| Compound | Case | Method | Remark | avg. ∠M–X–M (X = anion linking MX₆ octahedra) [deg] | max. cell-angle deviation from 90° [deg] |
|---|---|---|---|---|---|
| SrTiO3 in the perovskite structure with 6 Ca and 6 Hf substituting for Sr and Ti, respectively, per 8 f.u. | P1, one SQS, σij = 0, pseudocubic frame with a ≤ b ≤ c | GGA-PBEsol | not checked against measurements; the perovskite cell's tilts and polarity may come from its cation order | 149.9 | 1.3 |
| perovskite SrTiO3 with 6 Ca for Sr and 6 Zr for Ti in 8 formula units | one quasi-random cell, stress-free, space group P1, pseudocubic axes a ≤ b ≤ c | DFT-LDA | not checked against measurements; the perovskite cell's tilts and polarity may come from its cation order | 148.4 | 1.5 |
| CaTiO3 in the perovskite structure with 4 Na and 4 Nb substituting for Ca and Ti, respectively, per 8 f.u. | P1, one SQS, σij = 0, pseudocubic frame with a ≤ b ≤ c | GGA-PBEsol | not checked against measurements; the perovskite cell's tilts and polarity may come from its cation order | 155.1 | 0.9 |
| CaTiO3 in the perovskite structure with 2 Na and 2 Nb substituting for Ca and Ti, respectively, per 8 f.u. | P1, one SQS, σij = 0, pseudocubic frame with a ≤ b ≤ c | r²SCAN+rVV10 | not checked against measurements; the perovskite cell's tilts and polarity may come from its cation order | 153.9 | 1.0 |